Calculated properties

r²SCAN predicts that Hg_Al (next to 8 Al and 4 Ti) in intermetallic TiMoAl6 [P4/mmm] (substituted fraction x = 1/24) has a lattice constant a of 3.810 Å, a lattice constant c of 8.459 Å, a mean distance from the doped site to its 12 nearest neighbours of 2.831 Å and a change in volume per atom of 1.423 %.
BEEF-vdW gives the intermetallic ZrAu2(100) surface [I4/mmm] (3.5 Å thick layer) a work function of 4.93 eV.
optPBE-vdW predicts that the barium molybdenum tungsten selenide Ba2MoW5Se6 [Pm] has a volume of 23.2 Å³ per atom.
HSE predicts that CsPS3 [Immm] has a volume of 33.0 Å³ per atom.
N12 gives Si_Sb (site 1 of 4) in Al7P2AsSb4 [R3m] (substituted fraction x = 1/16) (remark: doubtful: the moment doesn't fit the electron count, so bands are partly filled on this k-mesh) a net spin moment of the cell of 0.518 μB and a largest spin moment on one atom of 0.026 μB.
r²SCAN predicts that neutral v_Ta (site 1 of 2) in intermetallic Ta3Mo [Immm] (calculated in a cell of 36 atoms) (remark: doubtful: the result may have an error that comes from the set-up or the analysis) has a mean outward shift of the defect site's first shell of neighbours of -0.015 Å.
r2SCAN+D3(BJ) predicts that the Zr3NbC2N2(11-20) surface [P-6m2] (7.9 Å thick layer) has a surface energy of 3.40 J/m².
r2SCAN+SOC predicts that neutral v_Cu in intermetallic Ag5CuSn2 [Fmm2] (calculated in a cell of 32 atoms) has a density of states within about 0.4 eV of the Fermi level of 0.284 states/eV per atom.
r²SCAN predicts that the (100) surface of V5Cr4 [I4/mmm] (8.7 Å film) has a work function of 4.07 eV.
PET-OMat-S (machine-learned potential) gives intermetallic Ti4Tl3InSn4 [Cm] a bulk modulus of 58 GPa.
r²SCAN predicts that YTi2Ni9 [R-3m] has a volume of 12.6 Å³ per atom.
r²SCAN gives the (100) surface plane of calcium platinum phosphide CaPt3P [I4mm] (4.0 Å thick layer) a density of states within about 0.2 eV of the Fermi level of 0.456 states/eV per atom.